Computed values

r2SCAN shifted to the HSE06 gap + SOC run on Bi4O5I2 (space group No. 4) finished: theoretical optical absorption onset relative to Eg = 0.13 eV, optical absorption edge at 10 μm⁻¹ (direct transitions only) = 3.15 eV, 589 nm absorption coefficient due to k-conserving transitions = 0.00 per μm, ideal solar cell efficiency for a 0.5 μm thick absorber with direct absorption only = 8.2 %
r2SCAN shifted to the HSE06 gap run on FeCuKS2 (space group No. 119) finished: theoretical optical absorption onset relative to Eg = 0.54 eV, optical absorption edge at 10 μm⁻¹ (direct transitions only) = 2.79 eV, 589 nm absorption coefficient due to k-conserving transitions = 0.00 per μm, ideal solar cell efficiency for a 0.5 μm thick absorber with direct absorption only = 6.1 %
r2SCAN+rVV10 shifted to the HSE06 gap run on YbRbSb (space group No. 129) finished: theoretical optical absorption onset relative to Eg = 0.07 eV, optical absorption edge at 10 μm⁻¹ (direct transitions only) = 1.99 eV, 589 nm absorption coefficient due to k-conserving transitions = 13 per μm, ideal solar cell efficiency for a 0.5 μm thick absorber with direct absorption only = 23.6 %
r2SCAN+rVV10 shifted to the HSE06 gap run on AgRb4I2Br (space group No. 10) finished: theoretical optical absorption onset relative to Eg = 0.00 eV, optical absorption edge at 10 μm⁻¹ (direct transitions only) = 2.69 eV, 589 nm absorption coefficient due to k-conserving transitions = 0.00 per μm, ideal solar cell efficiency for a 0.5 μm thick absorber with direct absorption only = 11.7 %
r2SCAN shifted to the HSE06 gap run on AcNF (space group No. 12) finished: theoretical optical absorption onset relative to Eg = 0.21 eV, optical absorption edge at 10 μm⁻¹ (direct transitions only) = 3.59 eV, 589 nm absorption coefficient due to k-conserving transitions = 5.6 per μm, ideal solar cell efficiency for a 0.5 μm thick absorber with direct absorption only = 24.5 %
r2SCAN+rVV10 shifted to the HSE06 gap run on HgBaSe2 (space group No. 26) finished: theoretical optical absorption onset relative to Eg = 0.10 eV, optical absorption edge at 10 μm⁻¹ (direct transitions only) = 2.46 eV, 589 nm absorption coefficient due to k-conserving transitions = 7.2 per μm, ideal solar cell efficiency for a 0.5 μm thick absorber with direct absorption only = 27.4 %
r2SCAN+rVV10 shifted to the HSE06 gap run on AgPb5Br12 (space group C2/m) finished: theoretical optical absorption onset relative to Eg = 0.00 eV, optical absorption edge at 10 μm⁻¹ (direct transitions only) = 4.30 eV, 589 nm absorption coefficient due to k-conserving transitions = 3.2 per μm, ideal solar cell efficiency for a 0.5 μm thick absorber with direct absorption only = 27.8 %
r2SCAN shifted to the HSE06 gap run on Sr2NF (space group R3m) finished: theoretical optical absorption onset relative to Eg = 0.14 eV, optical absorption edge at 10 μm⁻¹ (direct transitions only) = 3.25 eV, 589 nm absorption coefficient due to k-conserving transitions = 0.00 per μm, ideal solar cell efficiency for a 0.5 μm thick absorber with direct absorption only = 9.9 %
r2SCAN+rVV10 shifted to the HSE06 gap run on ordered Rb1.5Li0.5PuSe3 (space group No. 12) finished: theoretical optical absorption onset relative to Eg = 0.17 eV, optical absorption edge at 10 μm⁻¹ (direct transitions only) = 1.46 eV, 589 nm absorption coefficient due to k-conserving transitions = 24 per μm, ideal solar cell efficiency for a 0.5 μm thick absorber with direct absorption only = 28.7 %
r2SCAN+rVV10 shifted to the HSE06 gap run on BiLaNa2Se4 (space group No. 10) finished: theoretical optical absorption onset relative to Eg = 0.50 eV, optical absorption edge at 10 μm⁻¹ (direct transitions only) = 3.08 eV, 589 nm absorption coefficient due to k-conserving transitions = 0.00 per μm, ideal solar cell efficiency for a 0.5 μm thick absorber with direct absorption only = 8.8 %
r2SCAN+rVV10 shifted to the HSE06 gap run on Sr8AsP3Cl4 (space group No. 166) finished: theoretical optical absorption onset relative to Eg = 0.17 eV, optical absorption edge at 10 μm⁻¹ (direct transitions only) = 2.58 eV, 589 nm absorption coefficient due to k-conserving transitions = 0.13 per μm, ideal solar cell efficiency for a 0.5 μm thick absorber with direct absorption only = 17.1 %
r2SCAN+U shifted to the HSE06 gap run on Ti2O3 (space group No. 8) finished: theoretical optical absorption onset relative to Eg = 0.24 eV, optical absorption edge at 10 μm⁻¹ (direct transitions only) = 2.91 eV, 589 nm absorption coefficient due to k-conserving transitions = 1.7 per μm, ideal solar cell efficiency for a 0.5 μm thick absorber with direct absorption only = 21.2 %